DFT results

polar orthorhombic Hf0.5Zr0.5O2 (space group 29) with cation-site Lu at 6.25% and compensating O vacancies on 1.56% of the O sublattice, (001) film at 0% biaxial strain, one quasi-random Hf15Zr15Lu2O63 cell, uniform polarization reversal with oxygen crossing the cation planes, through Pbcm by PBEsol (remark: the same calculation in r2SCAN+rVV10 missed its lab check; real films switch at far lower fields) → intrinsic Ec from the steepest slope of the path (forward) 17.6 MV/cm, intrinsic coercive field for backward switching, from the steepest slope of the energy path 17.0 MV/cm
wurtzite GaN co-doped with Mg (8.33% of cation sites) and Hf (8.33% of cation sites), (0001) film at 0% biaxial strain, one quasi-random Ga40Mg4Hf4N48 cell, uniform polarization reversal through the layered hexagonal structure by r²SCAN+rVV10 (remark: this method missed its lab check; real films switch at far lower fields) → intrinsic Ec from the steepest slope of the path (forward) 35.4 MV/cm, intrinsic coercive field for backward switching, from the steepest slope of the energy path 35.4 MV/cm